formula, space group, system, theory, result
(001) Ti2Sn surface, I4/mmm, film 9.0 angstroms in thickness, r²SCAN+SOC, density of states within about 0.2 eV of the Fermi level 1.874 states/eV per atom
Nb4Co3Ni3Al2, Pm, -, DFT-r2SCAN, bulk modulus 213 GPa